PBE0-D3(BJ)//ωB97X-D3(BJ) gives the CH2⁺ + CHF2 + 2e⁻ fragmentation channel of gas-phase CHF2CH2 under electron impact (parent molecule: 2,2-difluoroethyl radical) (remark: not checked against measurements) a thermochemical threshold at 0 K of 14.79 eV.
r²SCAN+rVV10//rev-vdW-DF2 gives the reaction Zn(iPr-amd)* → Zn* + iPr-amd* on Co(0001) (iPr-amd: N,N'-diisopropylacetamidinate) (remark: the same calculation in rev-vdW-DF2 missed its lab check; its magnetic state may differ from rev-vdW-DF2's) an activation energy (E_a) relative to the adsorbed reactant state of 0.54 eV.
PBE0-D3(BJ) on r²SCAN+rVV10 geometries gives the reaction C=C + HF → C(F)-CH of one molecule with one C=C bond in hydrogenated amorphous carbon (a-C:H) with 36% H (modelled as C96H54) (mean over 3 typical bonds) (remark: barely checked against measurements; the glass is a bond-switching model; probably about 0.2 eV too low, to judge by coupled cluster on molecules) an E_TS (vs. free gas + empty glass) of 2.04 eV and a reaction barrier measured from the molecule's most stable state beside the bond of 1.91 eV.
DD-RSH-CAM gives a B-for-S substitution (BS) in 2H-WS2 in P63/mmc, #194 (remark: not converged with the cell's size) a zero-phonon energy for electron capture at a centre of charge 0 of 1.40 eV, a Franck–Condon shift for electron capture at charge 0 of 0.05 eV, an emission peak energy for radiative electron capture in charge state 0 of 1.35 eV and a luminescence band width at 300 K for capture of an electron by the defect with charge 0 of 0.12 eV.